Formula & Symmetry & System & Theory & Remark & Surface formation energy [J m-2] \\
\hline
L12 Mn$_3$Ge(221) surface & Pm$\bar{3}$m, #221 & - & r2SCAN & - & 1.49 \\
RbAl(SeO$_4$)$_2$(11$\bar{2}$2) surface & P$\bar{3}$, #147 & - & r2SCAN & - & 0.46 \\
LiCu$_2$NbS$_4$(001) surface & I$\bar{4}$, #82 & - & r2SCAN & may be polar & 0.51 \\
K$_8$Pb$_2$O$_7$(O$_2$) & P1, #1 & (110) face & r2SCAN & - & 0.37 \\
K8LiV4Mn3H24 & Pm-3m & (110) surface & r²SCAN+rVV10 & - & 0.73 \\
MgTe & P6422 & (10-13) surface & r²SCAN+rVV10 & perhaps lowered by a distortion & 0.45 \\
ZrReSi(210) surface & Pnma, #62 & - & r2SCAN & - & 1.91 \\
Cu$_3$AsTe$_4$(101) surface & Cm, #8 & - & r²SCAN+rVV10 & - & 0.40 \\